Calculations on a stack of MoSe2, WSe2 and MoSe2 (bottom to top) in AbA BcB CaC stacking (sites lettered from the bottom, anions in capitals, strained to a common lattice) with rev-vdW-DF2 with spin-orbit coupling (remark: not checked against measurements) yield a layer 2 contribution to the CBM (layers counted from the bottom) of 34 % and a layer 3 contribution to the CBM (layers counted from the bottom) of 17 %.